DFT results

We ran PET-OMAD-S (machine-learned potential) on La2Pd2Au3 in C2/m and found that its average volume per atom is 21.1 A^3/atom.